First-principles data

DFT (r2SCAN) predicts that LaIr2Si4 (space group Pnma) has a DOS at E_F with SOC of 0.20 per eV per atom and an E_coh with spin-orbit coupling of 5.79 eV per atom. DFT (r2SCAN) predicts that Ti₄PdAg (space group P4/mmm) has a formation energy per atom of -0.2 eV per atom. r²SCAN+U gives K₄U₃PuO₁₂ (space group Im3̄m) a V/N of 16 Å³ per atom. r²SCAN+U+rVV10 gives TlCrBr₂F (space group P4/mmm) a L* of 47, a redness (a*) of 16, a CIELAB b* of 3 and a CIELAB chroma of 16. r²SCAN+SOC predicts that KBaNbSe4 (space group P21/m) has a VB spin splitting of 0.00 meV, a valence-band linear Rashba/Dresselhaus spin-splitting coefficient of 0.00 eV Å, an energy separation of the spin-split conduction bands of 0.00 meV and a k-linear conduction-band spin-splitting coefficient of 0.00 eV Å. r²SCAN+U+rVV10 predicts that MoH2Br6 (space group P-1) has a net spin moment of 0.2 μ_B/atom. DFT (r2SCAN) predicts that 119Sn Mössbauer spectroscopy of Ba₃LaSn₂O₉ (space group P3̄m1) has a Sn isomer shift relative to CaSnO₃ or SnO₂ of 0.15 mm/s, a Mössbauer quadrupole splitting of tin of -0.20 mm/s, a principal EFG component V_zz at the Sn site of 2.47 ×10²¹ V/m² and an EFG asymmetry parameter η at the Sn site of 0.00. DFT (r2SCAN) gives scandium trihydride (ScH₃) (space group Fm3̄m) (remark: metallic, and in good metals electrons carry most of the heat) a bulk-to-shear modulus ratio of 2.63, a longitudinal sound velocity v_L of 7.68 km s⁻¹, a transverse sound velocity of 3.86 km s⁻¹, a Debye velocity of 4.32 km s⁻¹, a characteristic Debye temperature Θ of 683 K and a minimum lattice thermal conductivity of 2.4 W/m-K.